DFT results

Ni2CuSn in Pmmn by MS1 -> formation energy per atom -0.16 eV/atom
C7H7ClO4 in P-1, +4.5% biaxial strain in the (010) plane, other dimensions held by PET-OMat-S+D3(BJ) (machine-learned potential) -> E(ε) − E(0) 2.973 meV atom⁻¹, avg. in-plane stress (+ = tension) 0.799 GPa